Calculated properties

DFT-r2SCAN gives FeIr5 (Cmmm) a largest atomic magnetic moment of 3.19 Bohr magnetons, a saturation magnetization of 0.00 T, an absolute DOS spin polarization at E_F of 0.00 % and an energy by which FM order is favored over the best competing order of -102 meV per magnetic atom.
DFT-r2SCAN predicts that V2Ga5 (P4/mbm) has a largest atomic magnetic moment of 1.74 Bohr magnetons, a saturation magnetization of 0.00 T, an absolute DOS spin polarization at E_F of 0.00 % and an energy by which FM order is favored over the best competing order of -125 meV per magnetic atom.
DFT-r2SCAN gives MnNi4Be3 (P4/mmm) a largest atomic magnetic moment of 3.59 Bohr magnetons, a saturation magnetization of 0.00 T, an absolute DOS spin polarization at E_F of 0.00 % and an energy by which FM order is favored over the best competing order of -222 meV per magnetic atom.
r2SCAN+U gives CuTiO3 (Cc) a largest atomic magnetic moment of 0.70 Bohr magnetons, a saturation magnetization of 0.00 T and an energy by which FM order is favored over the best competing order of -3 meV per magnetic atom.
r2SCAN+U predicts that Al2CrV3O12 (C2/m) (remark: the magnetic order is undecided) has a largest atomic magnetic moment of 2.28 Bohr magnetons, a saturation magnetization of 0.18 T and an energy by which FM order is favored over the best competing order of -0.1 meV per magnetic atom.
DFT-PBEsol predicts that PaAuSn (P63/mmc) (remark: the magnetic order is undecided) has a largest atomic magnetic moment of 0.45 Bohr magnetons, a saturation magnetization of 0.00 T, an absolute DOS spin polarization at E_F of 0.00 % and an energy by which FM order is favored over the best competing order of -4 meV per magnetic atom.
r2SCAN+rVV10 gives Li3Sn3S8 (R-3m) a largest atomic magnetic moment of 0.12 Bohr magnetons, a saturation magnetization of 0.04 T, an absolute DOS spin polarization at E_F of 86 % and an energy by which FM order is favored over the best competing order of 5 meV per magnetic atom.
DFT-r2SCAN gives HfTi3 (P6/mmm) a largest atomic magnetic moment of 0.73 Bohr magnetons, a saturation magnetization of 0.00 T, an absolute DOS spin polarization at E_F of 0.00 % and an energy by which FM order is favored over the best competing order of -13.5 meV per magnetic atom.